DFT results

## ZnN3 in P21/c
vdW-DF-cx results
calculated band gap Eg: 1.4 eV